Simulation summary

DD-PBE0 on HSE06 geometries run on h-BN, antisite boron on the nitrogen sublattice paired with an aluminum substitutional on boron, at the measured lattice, charge +1, spin 1/2, about Cs symmetry, nucleus: N with 3 B at 1.45 Å, 3.15 Å from the atom with the most spin, mean of 2 alike finished: isotropic hyperfine parameter A_iso of ¹⁴N = 2.81 MHz, ¹⁴N anisotropic hyperfine constant b (A∥ = a + 2b) = 1.17 MHz, ¹⁴N nuclear quadrupole coupling constant = 0.05 MHz, local spin population from Voronoi analysis = 0.021 electrons
DD-PBE0 on HSE06 geometries run on AlN, sulfur substitutional on nitrogen, charge 0, spin 1/2, about Cs symmetry, nucleus: N with 4 Al at 1.88 to 1.89 Å, 1.89 Å from the atom with the most spin finished: isotropic hyperfine parameter A_iso of ¹⁴N = 25.1 MHz, ¹⁴N anisotropic hyperfine constant b (A∥ = a + 2b) = 1.22 MHz, ¹⁴N nuclear quadrupole coupling constant = -0.36 MHz, local spin population from Voronoi analysis = 0.036 electrons
r2SCAN on HSE06 geometries run on GaN, silver substitutional on gallium, charge -1, spin 1/2, about C3v symmetry, nucleus: N with 4 Ga at 1.96 Å, 5.35 Å from the atom with the most spin (remark: in a test radical the isotropic part was over 25% off the all-electron value) finished: isotropic hyperfine parameter A_iso of ¹⁴N = 5.81 MHz, ¹⁴N anisotropic hyperfine constant b (A∥ = a + 2b) = 0.45 MHz
DD-PBE0 on HSE06 geometries run on β-Si3N4, mercury substitutional on silicon, charge 0, spin 1, about Cs symmetry, nucleus: N with 3 Si at 1.72 to 1.73 Å, 4.79 Å from the atom with the most spin, mean of 2 alike finished: isotropic hyperfine parameter A_iso of ¹⁴N = 2.37 MHz, ¹⁴N anisotropic hyperfine constant b (A∥ = a + 2b) = 1.69 MHz, ¹⁴N nuclear quadrupole coupling constant = -2.09 MHz, local spin population from Voronoi analysis = 0.059 electrons